First-principles data

## amorphous Ga-Zn oxide (Ga:Zn = 1:5), O atom (neighbours Ga at 1.88 Å (which has 3 O), Zn at 2.03 Å (4 O), Zn at 2.04 Å (4 O), Zn at 2.10 Å (4 O); 3.47 Å from the defect) at an O vacancy holding one H (charge 0; as H on metal; the missing O was bonded to 1 Ga and 3 Zn; nearest metals Ga at 1.7 Å, Zn at 2.0 Å, Zn at 2.0 Å, Zn at 2.2 Å and Zn at 3.1 Å)
r²SCAN results
remark: not checked against measurements; a learned potential made the glass; this form is never the stable one in HSE06
¹⁷O a$_{iso}$: -48.0 MHz
oxygen-17 principal hyperfine parameter A of smallest magnitude: -36.2 MHz
¹⁷O hyperfine tensor eigenvalue of second-largest magnitude: -36.3 MHz
largest-magnitude ¹⁷O A-tensor principal component: -71.4 MHz

## gallium zinc oxide (amorphous, 2 Ga per 1 Zn), O atom (neighbours Ga at 1.80 Å (which has 3 O), Ga at 1.87 Å (4 O), Ga at 2.05 Å (5 O); 5.49 Å from the defect) at an O vacancy holding one H (charge 0; as H on metal; the missing O was bonded to 2 Ga and 1 Zn; nearest metals Zn at 1.6 Å, Ga at 1.9 Å, Ga at 2.2 Å, Zn at 3.3 Å and Zn at 3.6 Å)
r²SCAN results
remark: not checked against measurements; a learned potential made the glass; this form is never the stable one in HSE06
¹⁷O a$_{iso}$: -37.9 MHz
oxygen-17 principal hyperfine parameter A of smallest magnitude: -25.2 MHz
¹⁷O hyperfine tensor eigenvalue of second-largest magnitude: -25.5 MHz
largest-magnitude ¹⁷O A-tensor principal component: -62.9 MHz

## InGaZnO$_4$ (amorphous, quench rate = 3 K/ps), O atom (neighbours Ga at 1.87 Å (which has 4 O), Zn at 1.97 Å (4 O), In at 2.07 Å (4 O); 3.95 Å from the defect) at an O vacancy holding two H (charge +1; as H2; the missing O was bonded to 1 In, 1 Ga and 1 Zn; nearest metals In at 2.1 Å, Zn at 2.4 Å, Zn at 2.9 Å, Ga at 3.0 Å and Ga at 3.2 Å)
r²SCAN results
remark: not checked against measurements; a learned potential made the glass; it may ionize in a larger cell; this form is never the stable one in HSE06
¹⁷O a$_{iso}$: -58.4 MHz
oxygen-17 principal hyperfine parameter A of smallest magnitude: -46.9 MHz
¹⁷O hyperfine tensor eigenvalue of second-largest magnitude: -47.1 MHz
largest-magnitude ¹⁷O A-tensor principal component: -81.3 MHz

## gallium zinc oxide (amorphous, 1 Ga per 1 Zn), O atom (neighbours Ga at 1.83 Å (which has 4 O), Ga at 1.86 Å (4 O), Zn at 2.06 Å (4 O); 2.62 Å from the defect) at interstitial H (charge 0; as H on metal; nearest metals Zn at 1.7 Å, Zn at 2.0 Å, Ga at 3.0 Å, Ga at 3.1 Å and Ga at 3.1 Å)
r²SCAN results
remark: a learned potential made the glass; this form is never the stable one in HSE06
¹⁷O a$_{iso}$: -32.3 MHz
oxygen-17 principal hyperfine parameter A of smallest magnitude: -16.4 MHz
¹⁷O hyperfine tensor eigenvalue of second-largest magnitude: -16.5 MHz
largest-magnitude ¹⁷O A-tensor principal component: -64.0 MHz

## amorphous InGaZnO_x (In/Ga/Zn molar ratio 5/1/3), O atom (neighbours Ga at 1.80 Å (which has 4 O), In at 2.13 Å (5 O), In at 2.15 Å (5 O); 3.21 Å from the defect) at an O vacancy (charge +1; the missing O was bonded to 3 In and 1 Zn; nearest metals Zn at 1.8 Å, In at 2.1 Å, In at 2.2 Å, In at 2.8 Å and Zn at 3.0 Å)
LAK on r2SCAN geometries results
remark: not checked against measurements; a learned potential made the glass; it may ionize in a larger cell; this form is never the stable one in HSE06
¹⁷O a$_{iso}$: -63.0 MHz
oxygen-17 principal hyperfine parameter A of smallest magnitude: -57.3 MHz
¹⁷O hyperfine tensor eigenvalue of second-largest magnitude: -57.6 MHz
largest-magnitude ¹⁷O A-tensor principal component: -74.3 MHz

## amorphous In-Ga-Zn oxide (In:Ga:Zn = 2:3:1), O atom (neighbours In at 2.11 Å (which has 5 O), Ga at 2.14 Å (5 O), In at 2.20 Å (6 O), In at 2.36 Å (4 O); 3.3 Å from the defect) at an O vacancy holding one H (charge 0; as H on metal; the missing O was bonded to 1 In and 2 Ga; nearest metals In at 1.8 Å, Ga at 1.9 Å, Ga at 2.4 Å, Zn at 2.8 Å and In at 3.0 Å)
LAK on r2SCAN geometries results
remark: not checked against measurements; a learned potential made the glass; this form is never the stable one in HSE06
¹⁷O a$_{iso}$: -73.2 MHz
oxygen-17 principal hyperfine parameter A of smallest magnitude: -60.8 MHz
¹⁷O hyperfine tensor eigenvalue of second-largest magnitude: -61.3 MHz
largest-magnitude ¹⁷O A-tensor principal component: -97.5 MHz

## amorphous In-Ga-Zn oxide (In:Ga:Zn = 1:3:2), O atom (neighbours Ga at 1.81 Å (which has 4 O), Ga at 1.82 Å (3 O); 3.04 Å from the defect) at an O vacancy holding one H (charge 0; as H on metal; the missing O was bonded to 1 Ga and 3 Zn; nearest metals Zn at 1.4 Å, Ga at 1.8 Å, Ga at 3.2 Å, Zn at 3.4 Å and Ga at 3.6 Å)
HSE06 on r2SCAN geometries results
remark: not checked against measurements; a learned potential made the glass; this form is never the stable one in HSE06
¹⁷O a$_{iso}$: -11.7 MHz
oxygen-17 principal hyperfine parameter A of smallest magnitude: -1.5 MHz
¹⁷O hyperfine tensor eigenvalue of second-largest magnitude: -2.0 MHz
largest-magnitude ¹⁷O A-tensor principal component: -31.8 MHz

## amorphous In-Ga oxide (In:Ga = 1:1), O atom (neighbours Ga at 1.84 Å (which has 4 O), In at 2.16 Å (3 O), In at 2.17 Å (5 O); 3.11 Å from the defect) at interstitial H (charge 0; as a hydroxyl; nearest metals Ga at 2.4 Å, Ga at 2.6 Å, In at 2.7 Å, In at 2.8 Å and Ga at 2.8 Å)
HSE06 on r2SCAN geometries results
remark: not checked against measurements; a learned potential made the glass; this form is never the stable one in HSE06
¹⁷O a$_{iso}$: -45.8 MHz
oxygen-17 principal hyperfine parameter A of smallest magnitude: -33.8 MHz
¹⁷O hyperfine tensor eigenvalue of second-largest magnitude: -34.3 MHz
largest-magnitude ¹⁷O A-tensor principal component: -69.2 MHz

## amorphous InGaZnO_x (In/Ga/Zn molar ratio 2/1/3), O atom (neighbours Zn at 2.04 Å (which has 5 O), In at 2.07 Å (3 O), In at 2.18 Å (6 O), In at 2.27 Å (6 O); 2.77 Å from the defect) at an O vacancy (charge +1; the missing O was bonded to 1 In and 2 Zn; nearest metals In at 1.4 Å, Zn at 2.5 Å, Zn at 2.8 Å, In at 3.0 Å and Zn at 3.2 Å)
LAK on r2SCAN geometries results
remark: not checked against measurements; a learned potential made the glass; this form is never the stable one in HSE06
¹⁷O a$_{iso}$: -46.4 MHz
oxygen-17 principal hyperfine parameter A of smallest magnitude: -31.6 MHz
¹⁷O hyperfine tensor eigenvalue of second-largest magnitude: -32.6 MHz
largest-magnitude ¹⁷O A-tensor principal component: -75.0 MHz

## indium gallium oxide (amorphous, 1 In per 2 Ga), O atom (neighbours Ga at 1.86 Å (which has 4 O), Ga at 1.88 Å (5 O), In at 2.14 Å (5 O); 2.71 Å from the defect) at an O vacancy (charge +1; the missing O was bonded to 2 In and 1 Ga; nearest metals Ga at 1.7 Å, In at 2.0 Å, In at 2.3 Å, Ga at 3.4 Å and Ga at 3.4 Å)
LAK on r2SCAN geometries results
remark: not checked against measurements; a learned potential made the glass; this form is never the stable one in HSE06
¹⁷O a$_{iso}$: -57.2 MHz
oxygen-17 principal hyperfine parameter A of smallest magnitude: -49.5 MHz
¹⁷O hyperfine tensor eigenvalue of second-largest magnitude: -49.7 MHz
largest-magnitude ¹⁷O A-tensor principal component: -72.3 MHz

## amorphous InGaZnO_x (In/Ga/Zn molar ratio 2/1/1), O atom (neighbours Ga at 1.84 Å (which has 3 O), Ga at 1.89 Å (4 O), In at 2.18 Å (6 O); 3.28 Å from the defect) at an O vacancy (charge +1; the missing O was bonded to 1 Ga and 2 Zn; nearest metals Ga at 1.8 Å, Zn at 2.0 Å, Zn at 2.8 Å, Zn at 3.0 Å and Zn at 3.3 Å)
LAK on r2SCAN geometries results
remark: not checked against measurements; a learned potential made the glass; this form is never the stable one in HSE06
¹⁷O a$_{iso}$: -45.8 MHz
oxygen-17 principal hyperfine parameter A of smallest magnitude: -34.9 MHz
¹⁷O hyperfine tensor eigenvalue of second-largest magnitude: -35.1 MHz
largest-magnitude ¹⁷O A-tensor principal component: -67.5 MHz

## amorphous In-Ga-Zn oxide (In:Ga:Zn = 3:2:1), O atom (neighbours In at 2.05 Å (which has 5 O), In at 2.15 Å (5 O), In at 2.16 Å (6 O); 3.01 Å from the defect) at an O vacancy (charge +1; the missing O was bonded to 2 In and 1 Ga; nearest metals In at 1.8 Å, In at 2.1 Å, Ga at 2.3 Å, In at 3.0 Å and Ga at 3.4 Å)
LAK on r2SCAN geometries results
remark: not checked against measurements; a learned potential made the glass; it may ionize in a larger cell; this form is never the stable one in HSE06
¹⁷O a$_{iso}$: -52.9 MHz
oxygen-17 principal hyperfine parameter A of smallest magnitude: -46.5 MHz
¹⁷O hyperfine tensor eigenvalue of second-largest magnitude: -46.7 MHz
largest-magnitude ¹⁷O A-tensor principal component: -65.4 MHz